crystal & functional & remark & overall thermal conductivity λ at 300 K [W m-1 K-1] & thermal conductivity due to electrons at 300 K [W m-1 K-1] & lattice thermal conductivity at 300 K [W m-1 K-1] \\
\hline
W50Ni25P25 glass & DFT-r2SCAN & a learned potential made the glass; this method failed its lab check & 4.51 & 4.02 & 0.48 \\
Zr67W21Si12 glass (at.%) & DFT-r2SCAN & a learned potential made the glass; this method failed its lab check & 5.08 & 4.57 & 0.51 \\
amorphous W41Al13Ir13N33 (at.%) & DFT-r2SCAN & a learned potential made the glass; this method failed its lab check & 2.65 & 2.19 & 0.46 \\
amorphous W55Si21P24 (at.%) & DFT-r2SCAN & a learned potential made the glass; this method failed its lab check & 3.75 & 3.31 & 0.44 \\
amorphous Ni54Pt28Al18 & DFT-r2SCAN & a learned potential made the glass; some cells are partly ordered; this method failed its lab check & 8.43 & 7.93 & 0.50 \\
Zr67W33 glass (at.%) & DFT-r2SCAN & a learned potential made the glass; some cells are partly ordered; this method failed its lab check & 5.73 & 5.19 & 0.54 \\
Ca70Ti20La10 glass & DFT-r2SCAN & a learned potential made the glass; the alloy has partly unmixed; some cells are partly ordered; this method failed its lab check & 5.73 & 5.38 & 0.35 \\
amorphous Ni45Cu14Si18P23 (at.%) & DFT-r2SCAN & a learned potential made the glass; this method failed its lab check & 4.63 & 3.99 & 0.63 \\
Ni64Zr19Ti17 glass (at.%) & DFT-r2SCAN & a learned potential made the glass; some cells are partly ordered; this method failed its lab check & 5.08 & 4.33 & 0.75 \\
W77Cu23 glass (at.%) & DFT-r2SCAN & a learned potential made the glass; some cells are partly ordered; this method failed its lab check & 5.53 & 4.94 & 0.59 \\
W63Ti19Al18 glass (at.%) & DFT-r2SCAN & a learned potential made the glass; some cells are partly ordered; this method failed its lab check & 4.91 & 4.46 & 0.45 \\
Zr75Ni25 glass & DFT-r2SCAN & a learned potential made the glass; this method failed its lab check & 5.33 & 4.71 & 0.61 \\
Ti30Ta23W15B32 glass (at.%) & DFT-r2SCAN & a learned potential made the glass; this method failed its lab check & 4.26 & 3.82 & 0.44 \\
amorphous W50B40Ir10 & DFT-r2SCAN & a learned potential made the glass; this method failed its lab check & 4.58 & 4.05 & 0.53 \\
amorphous Mg70Zn30 & DFT-r2SCAN & a learned potential made the glass; some cells are partly ordered; this method failed its lab check & 16.1 & 15.5 & 0.54 \\
amorphous Mo58Ti16P14Nb12 & DFT-r2SCAN & a learned potential made the glass; this method failed its lab check & 5.82 & 5.12 & 0.70 \\
Zr30Cu20Ni20Nb15Ti15 glass (at.%) & DFT-r2SCAN & a learned potential made the glass; this method failed its lab check & 5.09 & 4.44 & 0.65 \\
amorphous La50Ti50 & DFT-r2SCAN & a learned potential made the glass; the alloy has partly unmixed; this method failed its lab check & 5.00 & 4.70 & 0.30 \\
amorphous Ti37Zr27B20Si16 & DFT-r2SCAN & a learned potential made the glass; this method failed its lab check & 4.01 & 3.42 & 0.59 \\
Mo34W16Ti10B40 glass (at.%) & DFT-r2SCAN & a learned potential made the glass; this method failed its lab check & 4.78 & 4.23 & 0.56 \\
Mg70Ga20Zn10 glass & DFT-r2SCAN & a learned potential made the glass; this method failed its lab check & 11.1 & 10.6 & 0.50 \\
Cu59Pd13Zr7B21 glass (at.%) & DFT-r2SCAN & a learned potential made the glass; this method failed its lab check & 5.47 & 4.78 & 0.68 \\
amorphous W50Zr50 & DFT-r2SCAN & a learned potential made the glass; this method failed its lab check & 5.46 & 4.92 & 0.55 \\
amorphous Mo47N33W20 & DFT-r2SCAN & a learned potential made the glass; this method failed its lab check & 4.60 & 4.01 & 0.59 \\
W68Si32 glass (at.%) & DFT-r2SCAN & a learned potential made the glass; this method failed its lab check & 4.82 & 4.32 & 0.50 \\
Zr75Ti18Si7 glass (at.%) & DFT-r2SCAN & a learned potential made the glass; some cells are partly ordered; this method failed its lab check & 5.16 & 4.58 & 0.58 \\
amorphous Mo72Ti16Nb12 & DFT-r2SCAN & a learned potential made the glass; some cells are partly ordered; this method failed its lab check & 7.42 & 6.64 & 0.78 \\
amorphous Zr51Si28Ti16P5 & DFT-r2SCAN & a learned potential made the glass; this method failed its lab check & 4.06 & 3.55 & 0.51 \\
W76B24 glass (at.%) & DFT-r2SCAN & a learned potential made the glass; this method failed its lab check & 5.20 & 4.64 & 0.57 \\
Ti40Al35C25 glass (at.%) & DFT-r2SCAN & a learned potential made the glass; this method failed its lab check & 4.16 & 3.33 & 0.83 \\
Ti46Ta15Zr15P24 glass (at.%) & DFT-r2SCAN & a learned potential made the glass; this method failed its lab check & 4.22 & 3.70 & 0.52 \\
amorphous Ni50Ta50 & DFT-r2SCAN & a learned potential made the glass; some cells are partly ordered; this method failed its lab check & 5.12 & 4.60 & 0.52 \\